Calculated properties

| formula | symmetry | functional | result |
|---|---|---|---|
| TlVO3 | Pbcm | r2SCAN+U+rVV10 | mean atomic volume 16 Å³ per atom |
| AgCuS4SiZn(101) surface | I-4 | r2SCAN+rVV10 | surface energy γ 0.7 J m-2 |
| Ga2Al4O9 | P3c1 | HSE06 | computed band gap 6.5 eV |
| strontium palladium arsenide (SrPdAs) | P63/mmc | r2SCAN+rVV10 | crystal density 6.37 g/cm^3; energy relative to competing phases 6 meV/atom; energy of cohesion 4.22 eV/atom; density of states at the Fermi energy 0.61 per eV per atom |